{"formula": "Ga4 Ge1 O10 Si1", "sg": "P-1, #2", "case": "neutral interstitial H (H_{i}), 32-atom cell", "xc": "DFT (PBEsol)", "calculated widest gap near the Fermi level [eV]": 2.749, "calculated gap between filled and empty levels [eV]": 0.000}
{"formula": "ZrAuIn", "sg": "P-62m", "case": "(10-10) surface, 6.2 Å film", "xc": "r²SCAN+SOC", "remark": "doubtful: it includes the strain energy of another functional's geometry", "surface energy [J/m²]": 1.59}
{"formula": "As4 Co3 La2 Pt1", "sg": "P-4m2, #115", "case": "neutral Co-on-La antisite (Co_{La}), 30-atom cell, from the pure elements", "xc": "MACE-MPA-0 (machine-learned potential)", "defect formation energy [eV]": 4.98}
{"formula": "Cd4Zn4Se7Te", "sg": "P3m1", "case": "neutral Se vacancy (site 5 of 7), 48-atom cell", "xc": "DFT (PBEsol)", "calculated gap between filled and empty levels [eV]": 0.000}
{"formula": "Sc4C3", "sg": "I-43d", "case": "Ru substituting for Sc, 1 in 16", "xc": "DFT (PBEsol)", "substitution energy [eV]": 2.21}
{"formula": "K2NiF4-type Sr2CrO4", "xc": "r²SCAN+rVV10", "remark": "doubtful: it includes the strain energy of another functional's geometry", "energy of formation [eV per atom]": -2.88}
{"formula": "As1 Mg2 Ni3", "sg": "P6_3/mmc, #194", "case": "(10-10) slab, 8.6 Å film", "xc": "DFT (r2SCAN)", "work function [eV]": 4.03}
{"formula": "I2 Pb1", "sg": "P3m1, #156", "case": "2D sheet, 4 layers", "xc": "rVV10", "ionization potential [eV]": 6.22}
{"formula": "CuAu-type NbIr", "xc": "DFT (PBEsol)", "density of states within about 0.4 eV of the Fermi level [states/eV per atom]": 0.821}
{"formula": "Au2 Ni4 Sn7", "sg": "C2/m, #12", "case": "(001) slab, 8.2 Å film", "xc": "optPBE-vdW", "calculated band gap [eV]": 0.00}
{"formula": "β-GaS", "case": "Bi-on-S substitution (Bi_{S}), 1 in 16", "xc": "r²SCAN+rVV10+SOC", "remark": "doubtful: it includes the strain energy of another functional's geometry", "substitution energy [eV]": 3.00}
{"formula": "Cd1 Hg1 Te5 Zn3", "sg": "R3m, #160", "case": "(11-20) slab, 8.8 Å film", "xc": "hybrid DFT (HSE06)", "electron affinity [eV]": 3.57}
{"formula": "Al2 Ge1 Se1", "sg": "I-42d, #122", "xc": "DFT (r2SCAN)", "volume [Å³ per atom]": 23.6}
{"formula": "Ge5 Si8 Sn1", "sg": "Cm, #8", "case": "neutral Si vacancy (V_{Si}) (site 7 of 8), 28-atom cell", "xc": "r²SCAN+SOC", "calculated gap between filled and empty levels [eV]": 0.000}
{"formula": "Co1 Ni6 Pd1", "sg": "Cmmm, #65", "case": "Au-on-Ni substitution (Au_{Ni}) (site 3 of 3), 1 in 24", "xc": "r²SCAN+rVV10", "remark": "doubtful: it includes the strain energy of another functional's geometry", "substitution energy [eV]": 0.68}
{"formula": "K1 P1 Zn1", "sg": "P6_3/mmc, #194", "xc": "DFT (r2SCAN)", "energy of formation [eV per atom]": -0.59}